DFT results

Compound  Case  Method  Remark  (+1/0) charge transition level above the a-SiO2 VBM [eV]  Trap depth below the conduction band of amorphous SiO2, +1/0 transition [eV]
near-interface C_Si in SiO2/4H-SiC (polar faces)  0.8 Å into the 4H-SiC from interface 1, the Si face, (0001), of 4H-SiC against SiO2, at a site bonded to 3 C + 1 O  HSE06 hybrid DFT  one site in one model; a metastable level; includes a wider rearrangement of the stack; its depth differs with its charge; this method missed its lab check  2.33  5.14